Calculations on monoclinic NiPtPdAu [#8] with revPBE (remark: doubtful: it includes the strain energy of another functional's geometry) yield an energy of mixing from Pt2PdAu and Ni2PdAu in the Pmm2 structure of -25.48 meV/atom.